Q: What does r2SCAN+rVV10 with the gap of HSE06, with independent particles give for YSb₃Se₆ (space group P2₁/m)?
A: The highest principal long-wave refractive index is 3.52 and the energy of the single oscillator that stands for its dispersion is 3.3 eV.

Q: What does r2SCAN give for La₂Pd₃Al₂ (space group Cmcm)?
A: The density is 7.22 g/cm³, the energy above competing phases is 3 meV/atom, the cohesive energy is 4.79 eV/atom and the states at Fermi level is 0.52 per eV per atom.

Q: What does HSE06 give for wurtzite-stannite Ag₂HgSnS₄?
A: The least vertical distance from the electrons' band to the next, near its edge, in HSE06, up to 5 eV is 1.23 eV.

Task: estimate the r2SCAN result for Nd₃Mg₄Ge (space group I4/mcm).
Answer: energy of formation -0.20 eV/atom